First-principles data

tetragonal BaCa3Zn2 (P4mm, #99) by BLYP → elastic constant C33 38.37 GPa, elastic constant C44 15.21 GPa, Poisson's ratio (Hill average) 0.278, longitudinal speed of sound in a polycrystal 3.768 km/s, transverse speed of sound in a polycrystal 2.091 km/s, elastic Debye temperature 216.3 K
monoclinic HfPd (P21/m, #11) by HSE → volume 18.6 Å³/atom